| Formula | Symmetry | Theory | Result |
|---|---|---|---|
| Zn2ZrO4 | Imma, no. 74 | r2SCAN | hole effective mass (harmonic mean over directions) 1.419 m_e |
| Pb5SSe2Te2 | R3m | PBEsol | calculated lowest direct band-gap energy E_dir 0.380 eV |
| MgZn2Sb2 | P-3m1, no. 164 | HSE06 | lowest ω_opt(Γ) (< 0 if imaginary) 48.01 cm⁻¹ |
| ordered Ga0.25Al0.75 | C2/m, no. 12 | PET-MAD-S 1.6 (machine-learned potential) | atomic volume 16.1 Å^3/atom |